Computed values

According to rev-vdW-DF2, Mo(110) with one Mo atom 2.1 Å below the surface replaced by H (H at the vacancy edge, cost of creating the vacancy included) (remark: metastable, as the impurity lies lower away from the site) has a signed vertical distance of H above the clean slab's top atoms of -3.06 Å, a displacement Δr of H from its nominal lattice site of 1.27 Å, a distance between H and the closest Mo atom of 1.90 Å, a q_Bader(H) of -0.36 e and a maximum host-atom displacement of 0.12 Å. According to rev-vdW-DF2, substitutional H at the W site 3.1 Å below the Si-terminated (112) surface of tetragonal WSi2 (H at the vacancy edge, cost of creating the vacancy included) has a signed vertical distance of H above the clean slab's top atoms of -3.71 Å, a displacement Δr of H from its nominal lattice site of 1.21 Å, a distance between H and the closest Si atom of 1.54 Å, a q_Bader(H) of -0.60 e and a maximum host-atom displacement of 0.55 Å. At the rev-vdW-DF2 level, the transition state for H penetration into the Pd(111) surface (the least strongly bound of 10.1 H/nm² adsorbed atoms (6 per cell), the others staying on the surface, on the path between its preferred site in the top 2.15 Å and its preferred site 2.15 to 4.3 Å below the surface) shows a signed vertical distance of H above the clean slab's top atoms of -2.18 Å, a distance between H and the closest Pd atom of 1.69 Å, a distance d_H–H to the nearest neighbouring H of the overlayer of 4.12 Å and a q_Bader(H) of -0.02 e.